DFT results

At the scalar-relativistic CCSD(T) level, an isolated pair of neutral Ni and Zn atoms (lowest electronic state found, relative to the separate atoms) (remark: not checked against measurements) shows an E_int at R = 2.2 Å of -0.265 eV.